Computed values

| Formula | Space group | Theory | Result |
|---|---|---|---|
| SnCa₂Te₃ | Immm | r2SCAN+rVV10 shifted to the HSE06 gap | index of refraction along a at a wavelength of 589 nm 3.48; refractive index at 589 nm for light polarized along b 2.01; refractive index n_c at 589 nm 3.41 |
| C24H16Au2N8Pt | P-1 | r2SCAN+rVV10 | Pt 5d electron count per atom (filled states) 8.4; occupied Pt 5d band center relative to the valence band maximum -2.47 eV; Au 5d electron count per atom (filled states) 9.5; occupied Au 5d band center relative to the valence band maximum -2.68 eV; C 2p electron count per atom (filled states) 2.7; occupied C 2p band center relative to the valence band maximum -4.98 eV |